Simulation summary

vdW-DF3-opt1 gives orthorhombic Sr2Ag (001) (Pnma) (t_film = 11.1 Å) (remark: doubtful: it includes the strain energy of another functional's geometry) a specific surface energy of 0.53 J/m2.
SOGGA11-X gives trigonal Cd8SSe7 (P3m1) a theoretical maximum bandgap in the neighbourhood of the Fermi energy of 3.266 eV and a theoretical highest occupied to lowest unoccupied eigenvalue gap of 3.266 eV.